Relaxed structures from a DFT study of the aqueous equilibrium [Cd(C4H4O6)(H2O)5] ⇌ [Cd(C4H4O6)(OH)(H2O)2]⁻ + 2 H2O + H⁺; ligand, in any protonation state: L-tartrate

They can include metastable forms and fragments. Learned potentials proposed many of the starting structures.

A dissolved species (4 C, 1 Cd, 12 H and 10 O atoms, singlet), relaxed in B3LYP-D4 in a continuum of water:
27
pbc="F F F"
Cd -0.88 -0.551 1.152
O -1.032 0.401 -0.968
C -0.253 -0.071 -1.854
O -0.265 -1.249 -2.283
C 0.833 0.875 -2.379
O 1.249 0.525 -3.684
C 2.069 0.919 -1.415
O 2.881 2.034 -1.723
C 1.633 0.918 0.054
O 1.348 -0.214 0.558
O 1.532 2.022 0.64
H 0.419 1.893 -2.42
H 2.66 0.011 -1.605
O -0.383 -1.776 3.071
O -3.171 -0.393 1.558
O -1.088 -2.554 -0.047
O -0.579 1.49 2.269
H 1.226 -0.446 -3.741
H 2.544 2.785 -1.203
H -0.282 -1.197 3.844
H -1.088 -2.4 3.313
H -3.381 -0.366 2.507
H -3.655 -1.163 1.215
H -0.423 -3.212 0.209
H -0.833 -2.253 -0.959
H -1.297 2.12 2.094
H 0.217 1.851 1.796

A dissolved species with 12 outer waters (4 C, 1 Cd, 36 H and 22 O atoms, singlet), relaxed in B3LYP-D4 in a continuum of water:
63
pbc="F F F"
Cd -0.018 0.182 0.396
O -0.432 1.594 -1.507
C 0.188 1.551 -2.617
O -0.085 0.793 -3.575
C 1.361 2.527 -2.818
O 1.553 2.787 -4.195
C 2.701 2.018 -2.197
O 3.691 3.019 -2.317
C 2.495 1.605 -0.741
O 2.049 0.425 -0.547
O 2.712 2.453 0.149
H 1.11 3.476 -2.32
H 3.031 1.144 -2.778
O 0.604 -1.364 2.071
O -2.156 0.824 1.031
O -0.841 -1.702 -0.652
O 0.663 1.918 1.875
H 1.242 1.994 -4.669
H 3.615 3.593 -1.533
H 0.458 -0.865 2.917
H -0.107 -2.046 2.052
H -2.452 0.274 1.808
H -2.743 0.659 0.259
H -0.125 -2.349 -0.894
H -1.293 -1.5 -1.518
H -0.008 2.637 1.775
H 1.493 2.232 1.441
O -1.538 3.465 1.485
H -1.946 2.579 1.346
H -1.948 3.813 2.291
O 3.161 -2.379 1.849
H 3.162 -3.297 2.161
H 2.235 -2.064 1.979
O -1.82 -1.255 -3.121
H -1.221 -0.495 -3.335
H -1.366 -2.046 -3.494
O 1.056 -3.437 -1.461
H 1.11 -4.274 -0.976
H 1.919 -2.961 -1.287
O -2.541 -0.655 3.232
H -2.305 -1.511 2.815
H -1.704 -0.335 3.637
O -3.072 0.816 -1.541
H -3.06 -0.029 -2.025
H -2.137 1.134 -1.621
O 1.231 0.64 6.488
H 0.646 1.024 7.16
H 1.519 -0.204 6.871
O -1.694 -2.834 1.686
H -1.597 -2.542 0.749
H -1.838 -3.791 1.664
O -0.247 -3.399 -3.91
H -0.668 -4.261 -4.046
H 0.262 -3.49 -3.071
O 3.253 -2.018 -0.892
H 2.878 -1.109 -0.913
H 3.323 -2.207 0.074
O -0.026 0.331 4.051
H 0.421 0.446 4.922
H 0.29 1.052 3.465
O -4.753 2.672 -2.715
H -5.522 2.74 -2.129
H -4.17 2.002 -2.285

A dissolved species (4 C, 1 Cd, 11 H and 10 O atoms, charge -1, singlet), relaxed in B3LYP-D4 in a continuum of water:
26
pbc="F F F"
Cd 0.606 0.819 0.823
O 0.213 1.455 -1.407
C -0.755 0.802 -1.898
O -0.979 0.702 -3.136
C -1.74 0.086 -0.931
O -1.489 0.321 0.404
C -1.791 -1.451 -1.257
O -2.076 -1.694 -2.626
C -0.478 -2.115 -0.798
O -0.456 -2.637 0.353
O 0.521 -2.036 -1.57
H -2.739 0.469 -1.233
H -2.612 -1.875 -0.66
O 2.374 2.344 1.015
O -0.001 2.008 2.816
O 0.78 -1.108 2.251
O 2.328 -0.523 -0.237
H -1.708 -0.931 -3.129
H 3.175 2.015 0.576
H 2.636 2.49 1.939
H -0.924 1.814 3.046
H 0.024 2.969 2.681
H 0.36 -1.773 1.648
H 0.166 -1.019 2.996
H 1.791 -1.164 -0.771
H 2.776 0.033 -0.893

A dissolved species (4 C, 1 Cd, 9 H and 9 O atoms, charge -1, singlet), relaxed in B3LYP-D4 in a continuum of water:
23
pbc="F F F"
Cd 1.147 0.982 0.556
O 0.752 -0.505 2.297
C 0.121 -1.563 1.975
O -0.447 -2.336 2.768
C 0.015 -1.873 0.466
O 1.182 -1.335 -0.161
C -1.266 -1.222 -0.086
O -1.261 0.159 0.268
C -1.382 -1.392 -1.621
O -1.497 -2.555 -2.061
O -1.347 -0.325 -2.303
H -0.037 -2.961 0.319
H -2.131 -1.728 0.376
O 0.755 1.385 -1.76
O -0.155 2.762 1.444
O 3.111 1.794 0.814
H 0.081 3.618 1.051
H 3.339 2.273 0.004
H -0.011 0.817 -2.028
H -1.561 0.642 -0.525
H 1.212 -1.574 -1.101
H 0.475 2.298 -1.93
H -1.096 2.639 1.238

A dissolved species (4 C, 1 Cd, 11 H and 10 O atoms, charge -1, singlet), relaxed in B3LYP-D4 in a continuum of water:
26
pbc="F F F"
Cd 1.551 -0.646 -1.089
O -2.233 -1.458 3.202
C -1.078 -1.32 2.74
O 0.009 -1.625 3.303
C -0.942 -0.726 1.318
O 0.446 -0.682 0.981
C -1.569 0.673 1.223
O -1.14 1.5 2.291
C -1.204 1.325 -0.126
O -0.492 2.362 -0.07
O -1.59 0.759 -1.187
H -1.471 -1.396 0.624
H -2.664 0.551 1.262
O 0.648 0.747 -2.78
O 3.332 -1.754 -1.314
O -0.454 -1.771 -1.722
O 2.161 1.461 -0.182
H 2.687 1.975 -0.813
H 1.112 1.599 -2.807
H -1.109 -1.047 -1.612
H 3.104 -2.606 -1.714
H -0.623 2.214 1.868
H 1.302 1.937 -0.109
H -0.239 0.943 -2.386
H 0.903 -1.049 1.772
H -0.446 -1.967 -2.673

A dissolved species (4 C, 1 Cd, 7 H and 8 O atoms, charge -1, singlet), relaxed in B3LYP-D4 in a continuum of water:
20
pbc="F F F"
Cd -2.13 0.92 -0.65
O -1.775 -1.149 -0.018
C -0.784 -1.432 0.73
O -0.455 -2.598 1.034
C 0.063 -0.29 1.335
O -0.279 0.997 0.825
C 1.588 -0.545 1.147
O 1.99 -1.741 1.766
C 1.964 -0.447 -0.353
O 1.621 0.662 -0.899
O 2.539 -1.386 -0.924
H -0.146 -0.298 2.417
H 2.109 0.285 1.651
O -0.62 0.752 -2.425
O -3.688 2.277 -0.862
H -3.393 2.954 -1.49
H 0.284 0.705 -2.017
H 1.289 -2.403 1.576
H 0.433 1.203 0.152
H -0.612 1.535 -2.997

A dissolved species with 12 outer waters (4 C, 1 Cd, 35 H and 22 O atoms, charge -1, singlet), relaxed in B3LYP-D4 in a continuum of water:
62
pbc="F F F"
Cd 0.196 1.217 0.915
O -0.957 1.983 -0.966
C -1.474 1.045 -1.629
O -1.774 1.139 -2.856
C -1.792 -0.29 -0.908
O -1.386 -0.283 0.418
C -1.235 -1.526 -1.686
O -1.614 -1.493 -3.055
C 0.289 -1.625 -1.52
O 0.737 -2.417 -0.647
O 1.019 -0.874 -2.229
H -2.896 -0.38 -0.986
H -1.683 -2.422 -1.235
O 1.107 3.391 1.037
O -1.072 1.857 2.865
O 1.608 0.125 2.4
O 2.079 0.987 -0.603
H -1.694 -0.539 -3.306
H 1.379 3.584 0.114
H 1.94 3.217 1.54
H -2.011 1.64 2.604
H -1.05 2.803 3.077
H 2.026 -0.672 1.965
H 1.02 -0.22 3.121
H 1.785 0.312 -1.263
H 2.081 1.852 -1.081
O -1.643 -2.127 2.25
H -1.291 -2.975 1.897
H -1.557 -1.479 1.483
O -0.574 -4.257 0.834
H -0.114 -3.6 0.247
H 0.14 -4.768 1.244
O 4.528 0 0.074
H 4.899 0.507 0.812
H 3.692 0.473 -0.166
O 3.148 2.424 2.602
H 3.993 2.273 2.151
H 2.708 1.543 2.617
O -4.019 -1.413 3.346
H -3.869 -1.312 4.298
H -3.176 -1.797 2.994
O 0.294 2.745 -3.859
H 0.758 1.957 -4.229
H -0.532 2.343 -3.502
O -3.325 0.883 1.846
H -3.67 0.171 2.427
H -2.654 0.417 1.267
O 1.269 0.28 -4.675
H 2.217 0.167 -4.844
H 1.109 -0.175 -3.812
O -4.043 -2.729 -3.455
H -3.889 -3.401 -4.135
H -3.167 -2.292 -3.334
O 2.766 -1.922 1.119
H 2.121 -2.094 0.391
H 3.479 -1.377 0.718
O -0.347 -0.597 4.145
H -0.808 -1.21 3.52
H -0.718 0.283 3.932
O 1.813 3.468 -1.717
H 2.593 3.924 -2.066
H 1.244 3.257 -2.508

A dissolved species with 12 outer waters (4 C, 1 Cd, 33 H and 21 O atoms, charge -1, singlet), relaxed in B3LYP-D4 in a continuum of water:
59
pbc="F F F"
Cd 1.076 0.402 0.169
O 1.571 -1.447 1.531
C 0.839 -2.46 1.283
O 0.593 -3.383 2.084
C 0.169 -2.481 -0.107
O 0.966 -1.696 -0.973
C -1.253 -1.882 0.039
O -1.1 -0.616 0.667
C -1.958 -1.815 -1.328
O -2.314 -2.914 -1.818
O -2.116 -0.68 -1.861
H 0.091 -3.519 -0.46
H -1.844 -2.554 0.683
O -0.149 1.153 -1.708
O 0.604 1.823 1.991
O 2.795 1.709 -0.12
H 0.797 2.717 1.638
H 3.238 1.532 -0.962
H -0.924 0.53 -1.727
H -1.806 0.051 0.445
H 0.807 -1.881 -1.948
H -0.515 2.041 -1.472
H -0.292 1.866 2.4
O 1.45 3.887 0.341
H 1.994 4.671 0.506
H 2.074 3.136 0.069
O -2.165 -0.23 -4.588
H -2.252 -0.386 -3.617
H -1.257 0.124 -4.675
O 0.558 0.58 -4.27
H 1.199 1.173 -4.689
H 0.403 0.933 -3.358
O 0.828 -2.091 -3.569
H 0.816 -1.165 -3.905
H -0.007 -2.487 -3.914
O -1.027 3.51 -0.709
H -0.151 3.788 -0.338
H -1.321 4.233 -1.282
O -1.651 -3.005 -4.484
H -1.884 -2.087 -4.746
H -1.993 -3.057 -3.559
O 0.462 -2.182 4.591
H 1.224 -1.57 4.565
H 0.576 -2.714 3.768
O -1.69 -0.86 3.42
H -0.931 -1.274 3.895
H -1.426 -0.86 2.475
O -2.703 1.539 0.532
H -2.179 2.234 0.081
H -2.563 1.722 1.487
O -1.876 1.793 3.174
H -2.092 2.321 3.956
H -1.846 0.842 3.463
O 4.171 1.44 2.191
H 3.67 0.788 2.721
H 3.682 1.508 1.326
O 2.766 -0.589 3.764
H 3.505 -1.175 3.988
H 2.362 -0.984 2.947

A dissolved species with 12 outer waters (4 C, 1 Cd, 37 H and 23 O atoms, charge -1, singlet), relaxed in B3LYP-D4 in a continuum of water:
65
pbc="F F F"
Cd 0.123 0.918 0.798
O -0.078 2.054 -1.22
C -0.841 1.463 -2.032
O -0.788 1.628 -3.286
C -1.916 0.496 -1.477
O -1.885 0.389 -0.096
C -1.845 -0.906 -2.174
O -1.878 -0.778 -3.589
C -0.615 -1.7 -1.701
O -0.752 -2.484 -0.726
O 0.492 -1.493 -2.28
H -2.877 0.931 -1.824
H -2.741 -1.462 -1.866
O 2.037 2.303 1.15
O -0.818 2.411 2.421
O 0.14 -0.773 2.356
O 1.895 -0.316 -0.309
H -1.435 0.079 -3.807
H 2.567 2.243 0.325
H 2.528 1.81 1.861
H -1.756 2.488 2.106
H -0.395 3.293 2.274
H -0.623 -1.401 2.266
H 0.11 -0.369 3.249
H 1.501 -0.841 -1.05
H 2.446 0.382 -0.741
O 2.992 0.791 3.179
H 3.029 -0.101 2.768
H 2.161 0.806 3.698
O 1.692 -0.75 -4.579
H 1.09 -0.775 -5.338
H 1.137 -1.011 -3.802
O 3.097 -1.643 1.687
H 4.012 -1.861 1.454
H 2.738 -1.149 0.904
O -4.495 -0.617 -4.452
H -4.528 -1.062 -5.312
H -3.55 -0.68 -4.175
O 1.364 -3.725 0.576
H 1.946 -3.052 0.983
H 0.683 -3.218 0.068
O 1.954 1.898 -3.774
H 1.997 0.976 -4.123
H 0.99 2 -3.599
O -1.776 -2.613 1.815
H -1.347 -3.436 2.144
H -1.529 -2.572 0.861
O -0.226 -4.819 2.505
H 0.199 -4.714 3.369
H 0.431 -4.468 1.848
O 0.438 1.007 4.411
H 0.132 1.102 5.324
H -0.109 1.619 3.863
O 3.203 1.825 -1.363
H 4.153 1.769 -1.539
H 2.761 1.898 -2.255
O -3.174 2.336 1.12
H -3.923 1.927 1.577
H -2.738 1.586 0.604
O -3.939 -0.979 0.98
H -3.196 -0.48 0.542
H -3.462 -1.695 1.439
O 0.719 4.59 1.82
H 1.118 5.044 2.576
H 1.358 3.879 1.573
